1. CdCu2Zr [Fm-3m, cubic], (1 1 0) facet: RPBE ΔE_H (RPBE) -0.612 eV, energy of adsorption of CO (GGA-RPBE) -1.86 eV, RPBE adsorption energy of H relative to that of CO 1.25 eV
2. Al6Fe6Zr [Immm, orthorhombic], (0 1 0) facet: RPBE ΔE_H (RPBE) -0.67 eV